GGA-PBEsol gives the Rh-Au-Pb compound RhAuPb4 (I422, No. 97) a calculated Eg of 0.00 eV.